Ba2CuNi3P8 in P-4m2, no. 115
functional: LDA
remark: doubtful: it includes the strain energy of another functional's geometry
enthalpy of mixing ΔH_mix from the I4/mmm end members BaNi2P4 and BaCu2P4: -3.994 meV per atom